At the DFT-r2SCAN level, V2Si2O7 (space group Fd-3m) shows a conduction-band effective mass of 1.50 m0.
At the v2-sregTM level, SnPt2S3Se3 (space group P3m1) shows a conduction-band effective mass of 0.53 m0.
At the DFT-PBEsol level, La2Y3LuO9 (space group P3m1) shows a conduction-band effective mass of 1.01 m0.
At the DFT (LDA) level, C14H12O8S4 (space group P-1) (at 4.5 GPa) shows a conduction-band effective mass of 4.24 m0.
At the r2SCAN-L level, potassium tantalum oxide (space group Pm-3m) (+0.5% (110) biaxial strain) shows a conduction-band effective mass of 0.43 m0. Experimentally, unstrained KTaO3 (perovskite, Pm-3m) has an electron mass of 0.8 m_e (density-of-states, Seebeck coefficient).
At the r2SCAN+D3(BJ) level, carbon dioxide (space group Pnma) shows a conduction-band effective mass of 0.75 m0.
At the LAK level, In2B3N5 (space group I-4m2) shows a conduction-band effective mass of 0.25 m0.
At the DFT-PBEsol level, ordered In0.4Ga0.6P (space group Imm2) (+0.8% (100) biaxial strain) shows a conduction-band effective mass of 0.08 m0.
At the r2SCAN+D3(BJ) level, HfTi2S6 (space group C2/m) (at the lattice parameters of HfZr2S6) (remark: doubtful) shows a conduction-band effective mass of 1.15 m0.
According to DFT (LDA), AgHgSI (space group Pmma) (+2.4% (001) biaxial strain) has a conduction-band effective mass of 0.22 m0.
According to DFT-PBEsol, thortveitite-type scandium pyrosilicate has a conduction-band effective mass of 1.91 m0.
At the DFT-r2SCAN level, PbCd3Te4 (space group R3m) shows a conduction-band effective mass of 0.19 m0.